DFT results

Crystal	Case	Theory	Remark	log10 k_∞ at 100 °C (upper limit, k_∞ in cm³ molecule⁻¹ s⁻¹)	log10 k_∞ at 200 °C (upper limit, k_∞ in cm³ molecule⁻¹ s⁻¹)	log10 k_∞ at 300 °C (upper limit, k_∞ in cm³ molecule⁻¹ s⁻¹)	log10 k_∞ at 400 °C (upper limit, k_∞ in cm³ molecule⁻¹ s⁻¹)
the gas-phase ligand exchange WOF4 + Al(CH3)2Cl → WOClF3 + Al(CH3)2F	-	collision-limit rate theory on r2SCAN-D4//ωB97X-D3(BJ)	not checked against measurements; no saddle was found, and the real rate may be far lower; a second search found a slower path, over a saddle	-9.8	-9.7	-9.6	-9.6
the gas-phase ligand exchange Hf(CH3)I3 + Al(CH3)3 → Hf(CH3)2I2 + Al(CH3)2I	-	collision-limit rate theory on ωB97M-V//ωB97X-D3(BJ)	not checked against measurements; no saddle was found, and the real rate may be far lower	-11.2	-10.5	-10.2	-9.9
gas-phase formation of RuO(CH3)3F and Al(CH3)2F from RuO(CH3)2F2 and Al(CH3)3 via ligand exchange	-	collision theory for hard spheres 5 Å across	not checked against measurements; no saddle was found, and the real rate may be far lower	-9.5	-9.5	-9.4	-9.4
gas-phase formation of TiH4 and SiH3Br from TiH3Br and SiH4 via ligand exchange	-	collision-limit rate theory on PW6B95-D3(BJ)//ωB97X-D3(BJ)	not checked against measurements; no saddle was found, and the real rate may be far lower	-27.8	-23.9	-21.3	-19.5
gas-phase protolysis Ru(acac)2(CO)2 + CH3CH(CH3)OH → Ru(CH3CH(CH3)O)(acac)(CO)2 + Hacac	Hacac: acetylacetone (enol), acac: acetylacetonate	collision-limit rate theory on PW6B95-D3(BJ)//ωB97X-D3(BJ)	the same calculation in ωB97M-V missed its lab check on rates; no saddle was found, and the real rate may be far lower	-27.2	-23.2	-20.7	-18.8
homogeneous gas reaction in which Mo(C6H6)(CO)2 oxidatively adds SiH2Cl2 to afford MoH(SiHCl2)(C6H6)(CO)2	-	collision theory for hard spheres 5 Å across	not checked against measurements; no saddle was found, and the real rate may be far lower; may be far slower at low pressure	-9.6	-9.5	-9.5	-9.5
homogeneous gas-phase protolytic reaction between Sc(NH2)Cl2 and NH3 producing Sc(NH2)2Cl and HCl	-	collision-limit rate theory on ωB97M-V//ωB97X-D3(BJ)	this method missed its lab check on rates; no saddle was found, and the real rate may be far lower; the pair may be trapped as a complex	-24.2	-20.9	-18.8	-17.3
gas-phase formation of NiClI and AlClI2 from NiCl2 and AlI3 via ligand exchange	-	collision theory for hard spheres 5 Å across	not checked against measurements; no saddle was found, and the real rate may be far lower; the pair may be trapped as a complex	-9.7	-9.6	-9.6	-9.5